Crystal, Symmetry, Case, Method, Remark, Result
HfCrAl6, P4/mmm, -, MS-PBEl, -, density of states within about 0.4 eV of the Fermi energy 0.341 states/eV per atom; near-EF spin polarization -23.79 %; largest single-site spin moment (m_max) 2.731 μB
MnN, Fm-3m, "Cl substituting for N, 1 in 16", hybrid DFT (HSE06), not the ground state, density of states within about 0.4 eV of the Fermi energy 0.249 states/eV per atom; near-EF spin polarization 45.23 %; total magnetic moment per cell 60.71 μB; largest single-site spin moment (m_max) 3.597 μB
SrMg₂Rh₂, "I4/mmm, No. 139", -, DFT (r2SCAN), -, density of states within about 0.4 eV of the Fermi energy 0.457 states/eV per atom
ScCo2C, P6222, "neutral Co vacancy, 36-atom cell", hybrid DFT (HSE06), -, density of states within about 0.4 eV of the Fermi energy 0.419 states/eV per atom
Sc₃Cu₇Zn₂, "R3̄m, No. 166", -, DFT (r2SCAN), -, density of states within about 0.4 eV of the Fermi energy 0.619 states/eV per atom
211 MAX phase Ti₂AlC, -, "vanadium-on-Ti substitution, 1 in 16", DFT (PBEsol), -, density of states within about 0.4 eV of the Fermi energy 0.393 states/eV per atom
Y₂MnIr₄Si₃, "P4̄m2, No. 115", -, hybrid DFT (HSE06), not the ground state, density of states within about 0.4 eV of the Fermi energy 0.387 states/eV per atom; near-EF spin polarization -0.62 %; largest single-site spin moment (m_max) 4.051 μB
W5MoN6, P3m1, "Nb substituting for W (site 5 of 5), 1 in 20", DFT (r2SCAN), -, density of states within about 0.4 eV of the Fermi energy 0.644 states/eV per atom
Ca₂PdZn₄Si₃, "P4̄m2, No. 115", "Ag_Zn (site 1 of 3), 1 in 12", DFT (r2SCAN), -, density of states within about 0.4 eV of the Fermi energy 0.314 states/eV per atom
TiTa₂NbC₄, "P4/mmm, No. 123", -, rMS-RPBEl, -, density of states within about 0.4 eV of the Fermi energy 0.312 states/eV per atom
Co2PtCu4Al3, P3m1, -, TM, -, density of states within about 0.4 eV of the Fermi energy 0.618 states/eV per atom; near-EF spin polarization -35.90 %; largest single-site spin moment (m_max) 1.506 μB
TaCoSi, "Pnma, No. 62", "Hf_Ta, 1 in 8", HSEsol, -, density of states within about 0.4 eV of the Fermi energy 0.248 states/eV per atom
NbCo₂Al₃, "P4/mmm, No. 123", "neutral Nb_Al (8-fold site), 24-atom cell", BLYP, -, density of states within about 0.4 eV of the Fermi energy 0.566 states/eV per atom
Mo₄GaGeC₂, "P6̄m2, No. 187", "Sb_Ge, 1 in 4", HSEsol, -, density of states within about 0.4 eV of the Fermi energy 0.453 states/eV per atom
Pt₂Cu₅Ge, "Pbam, No. 55", -, hybrid DFT (HSE06), -, density of states within about 0.4 eV of the Fermi energy 0.254 states/eV per atom
CaMgCu₂P₂, "P3̄m1, No. 164", "neutral Pᵢ, 24-atom cell", DFT (r2SCAN), -, density of states within about 0.4 eV of the Fermi energy 0.245 states/eV per atom
Zr3GaSe, Cmcm, -, HSE12s, -, density of states within about 0.4 eV of the Fermi energy 0.499 states/eV per atom
BaMgPt2Zn, I-4m2, "Au substituting for Pt, 1 in 10", r²SCAN+SOC, -, density of states within about 0.4 eV of the Fermi energy 0.362 states/eV per atom
V3Cr2, I4/mmm, "Cu substituting for Cr, 1 in 10", r²SCAN+rVV10, -, density of states within about 0.4 eV of the Fermi energy 0.927 states/eV per atom
Rh₂Pd, "I4/mmm, No. 139", -, OFR2, -, density of states within about 0.4 eV of the Fermi energy 1.624 states/eV per atom
Ni₉ZnSb₂, "P4/mmm, No. 123", "Sn_Zn, 1 in 4", r²SCAN+rVV10, -, density of states within about 0.4 eV of the Fermi energy 0.641 states/eV per atom; near-EF spin polarization -11.49 %; total magnetic moment per cell 1.885 μB; largest single-site spin moment (m_max) 0.252 μB
Zr₂Ti₂NbN₅, "R3m, No. 160", -, DFT (r2SCAN), -, density of states within about 0.4 eV of the Fermi energy 0.390 states/eV per atom
TaTi5In2, I4/mmm, -, r²SCAN+rVV10+SOC, -, density of states within about 0.4 eV of the Fermi energy 1.169 states/eV per atom; Ti₃In–Ta₃In mixing energy (P4/mmm endmembers as reference) -44.49 meV/atom
BaIrPdIn₂, "Cmme, No. 67", "Pb_In (5-fold site), 1 in 12", SCAN+rVV10, -, density of states within about 0.4 eV of the Fermi energy 0.537 states/eV per atom
Ni₆AlTe₂, "Cm, No. 8", "neutral Ni_Te (5-fold site), 36-atom cell", r²SCAN+rVV10, -, density of states within about 0.4 eV of the Fermi energy 0.734 states/eV per atom; near-EF spin polarization -4.92 %; total magnetic moment per cell 1.754 μB; largest single-site spin moment (m_max) 1.165 μB
Ag₅Se, "P6̄2m, No. 189", "S_Se, 1 in 6", SOGGA, -, density of states within about 0.4 eV of the Fermi energy 0.208 states/eV per atom
FeRuGa, Pm, -, hybrid DFT (HSE06), -, density of states within about 0.4 eV of the Fermi energy 0.265 states/eV per atom; near-EF spin polarization -32.60 %; largest single-site spin moment (m_max) 3.534 μB
Hf2TaS2Se4, P3m1, -, HISS, -, density of states within about 0.4 eV of the Fermi energy 0.207 states/eV per atom
RuZn₃Cd₃, "C2/m, No. 12", -, SCAN+rVV10, -, density of states within about 0.4 eV of the Fermi energy 0.372 states/eV per atom
MgTiCu₄, "F4̄3m, No. 216", "neutral V_Ti, 24-atom cell", DFT (r2SCAN), -, density of states within about 0.4 eV of the Fermi energy 0.615 states/eV per atom
Y₃ZrO, "R3̄m, No. 166", "Hf_Zr, 1 in 7", hybrid DFT (HSE06), -, density of states within about 0.4 eV of the Fermi energy 1.020 states/eV per atom
LaGa3, P63/mmc, "neutral Ga vacancy, 24-atom cell", vdW-DF3-opt2, -, density of states within about 0.4 eV of the Fermi energy 0.417 states/eV per atom